First-principles data

When the ZnSr4Ba (110) surface (P4/mmm) (8.5 Å thick layer) is calculated with HSE06 (remark: doubtful), the density of states within about 0.2 eV of the Fermi energy is 1.045 states/eV per atom. When the CuPd2Ta (110) surface (P4/mmm) (10.0 Å thick layer) is calculated with rMS-RPBEl, the density of states within about 0.2 eV of the Fermi energy is 0.624 states/eV per atom. We ran PBEsol on the (110) surface of TiHfNbC3 (I4mm) (4.5 Å film) and found that its density of states within about 0.2 eV of the Fermi energy is 0.315 states/eV per atom. When a slab cut parallel to the (11-20) plane of PdRh (t ≈ 10 Å, outermost Pd atoms replaced with Li) is calculated with r2SCAN, the density of states within about 0.2 eV of the Fermi energy is 1.476 states/eV per atom. When the (10-11) surface of Pd2AgSn4 (R-3m) (3.7 Å film) is calculated with r2SCAN (remark: doubtful), the density of states within about 0.2 eV of the Fermi energy is 0.675 states/eV per atom. We ran HSE03 on RhIr3 (Pm-3m) and found that its density of states within about 0.2 eV of the Fermi energy is 0.873 states/eV per atom. We ran LDA on the Au2MgSrGe2 (11-20) surface (P-3m1) (4.4 Å thick layer) and found that its density of states within about 0.2 eV of the Fermi energy is 0.409 states/eV per atom. When the VHf4N4 (100) surface (I4/m) (6.9 Å thick layer) is calculated with r2SCAN, the density of states within about 0.2 eV of the Fermi energy is 0.451 states/eV per atom. We ran r2SCAN on the SnCoRhTi (110) surface (F-43m) (6.5 Å thick layer) (remark: not the ground state) and found that its density of states within about 0.2 eV of the Fermi energy is 0.519 states/eV per atom and its spin polarisation near the Fermi level is 13.23 %. We ran r2SCAN on the RhFeTi4 (101) surface (P4/mmm) (11.4 Å thick layer) and found that its density of states within about 0.2 eV of the Fermi energy is 0.842 states/eV per atom. We ran HSE06 on the Co5Te6 (10-11) surface (R-3) (5.4 Å thick layer) and found that its density of states within about 0.2 eV of the Fermi energy is 0.419 states/eV per atom. We ran v2-sregTM on LaSc2In3 (P4/mmm) and found that its density of states within about 0.2 eV of the Fermi energy is 0.632 states/eV per atom.